DFT results

compound & space group & theory & result & lab value \\
\hline
orthorhombic Ce1 P1 & Cmmm, #65 & r2SCAN & energy above hull 384 meV/atom; cohesive energy 5.06 eV/atom; density 6.20 g/cm³ & Ce1 P1 (Fm-3m): density 5.506 g/cm³ (X-ray) \\
monoclinic C$_{12}$H$_{16}$N$_{4}$Na & C2/c, #15 & r²SCAN+rVV10 & energy above hull 154 meV/atom; cohesive energy 4.64 eV/atom & - \\
tetragonal As4 Cr1 La2 Ni3 & P$\bar{4}$m2, #115 & r2SCAN & energy above hull 54 meV/atom & - \\
monoclinic Ba4 Pd1 Rh1 & C2/c, #15 & r²SCAN+rVV10 & energy above hull 32 meV/atom; cohesive energy 3.48 eV/atom; states at Fermi level 0.49 per eV per atom; unenhanced Sommerfeld coefficient 6.90 mJ/(mol K²); density 5.00 g/cm³ & - \\
CaMgIn & P4/nmm & r2SCAN & energy above hull 8 meV/atom & - \\
rhombohedral N8 Na4 Np3 Pa1 & R$\bar{3}$m, #166 & r2SCAN & energy above hull 28 meV/atom & - \\
monoclinic Cs1 S8 V4 & C2, #5 & r2SCAN & energy above hull 0.0 meV/atom; cohesive energy 4.50 eV/atom; density 2.93 g/cm³ & - \\
triclinic C$_{12}$H$_{14}$IN$_{6}$O$_{2}$S & P$\bar{1}$, #2 & r²SCAN+rVV10 & energy above hull 181 meV/atom; cohesive energy 4.75 eV/atom; density 1.90 g/cm³; formation energy with spin-orbit coupling -0.188 eV/atom & - \\
triclinic Co1 Pd1 Te6 & P$\bar{1}$, #2 & r2SCAN & energy above hull 92 meV/atom; cohesive energy 2.90 eV/atom; states at Fermi level 0.50 per eV per atom; unenhanced Sommerfeld coefficient 9.44 mJ/(mol K²); density 7.47 g/cm³; formation energy with spin-orbit coupling -0.098 eV/atom & - \\
CoPd3Cu2 & P4/mmm & r2SCAN & energy above hull 29 meV/atom; states at Fermi level 0.63 per eV per atom; unenhanced Sommerfeld coefficient 8.88 mJ/(mol K²) & - \\
orthorhombic Ir1 Te2 Y3 & Immm, #71 & r²SCAN+rVV10 & energy above hull 89 meV/atom; cohesive energy 5.57 eV/atom; states at Fermi level 0.54 per eV per atom; unenhanced Sommerfeld coefficient 7.62 mJ/(mol K²); formation energy with spin-orbit coupling -1.290 eV/atom & - \\
hexagonal Al5 Ba4 & P6$_{3}$/mmc, #194 & r2SCAN & energy above hull 0.0 meV/atom; cohesive energy 3.20 eV/atom; states at Fermi level 0.40 per eV per atom; unenhanced Sommerfeld coefficient 8.46 mJ/(mol K²) & - \\
V3ZnC & Cmcm & r2SCAN & energy above hull 60 meV/atom & - \\
orthorhombic Cr6 Ni1 Rh5 & Immm, #71 & r2SCAN & energy above hull 14 meV/atom & - \\
rhombohedral Se2 Ta1 & R$\bar{3}$m, #166 & r²SCAN+rVV10 & energy above hull 38 meV/atom & - \\
rhombohedral O12 Y6 Zr1 & R$\bar{3}$, #148 & r2SCAN & energy above hull 76 meV/atom; cohesive energy 6.98 eV/atom & - \\
monoclinic Co1 P2 Zr3 & P2$_{1}$/m, #11 & r2SCAN & energy above hull 0.0 meV/atom; cohesive energy 5.95 eV/atom; states at Fermi level 0.46 per eV per atom; unenhanced Sommerfeld coefficient 6.42 mJ/(mol K²); density 6.53 g/cm³ & - \\
Hf2CuAu3 & P4mm & r2SCAN & energy above hull 42 meV/atom; cohesive energy 4.96 eV/atom; states at Fermi level 0.29 per eV per atom; unenhanced Sommerfeld coefficient 4.08 mJ/(mol K²); density 15.93 g/cm³ & - \\
monoclinic K2 Pa1 Sr1 Te4 & P2/m, #10 & r²SCAN+rVV10 & energy above hull 9 meV/atom & - \\
Ca4BiSe2 & Cmcm & r²SCAN+rVV10 & energy above hull 76 meV/atom; cohesive energy 4.06 eV/atom; density 4.21 g/cm³; formation energy with spin-orbit coupling -1.652 eV/atom & - \\
cubic N1 Sn2 Sr6 & Fm$\bar{3}$m, #225 & r2SCAN & energy above hull 0.0 meV/atom; cohesive energy 3.22 eV/atom; formation energy with spin-orbit coupling -0.763 eV/atom & - \\
Rh2NiSn & Fm-3m & r2SCAN & energy above hull 7 meV/atom; cohesive energy 4.98 eV/atom; states at Fermi level 0.52 per eV per atom; unenhanced Sommerfeld coefficient 4.92 mJ/(mol K²); density 10.94 g/cm³; formation energy with spin-orbit coupling -0.277 eV/atom & - \\
triclinic Au1 F5 Pd1 & P$\bar{1}$, #2 & r2SCAN & energy above hull 27 meV/atom & - \\
V2Al3 & P4/m & r2SCAN & energy above hull 82 meV/atom & - \\